{"formula": "Cu", "sg": "Fm-3m", "case": "Ag_Cu–Cl_Cu defect pair, 108-site supercell, 2.82 Å apart, on lattice sites 2.53 Å apart, sharing no host neighbours", "xc": "r2SCAN meta-GGA", "remark": "this method missed its lab check on indium's pairs in Cu and Ag", "binding energy of the complex (positive if association is favoured) [eV]": 0.117}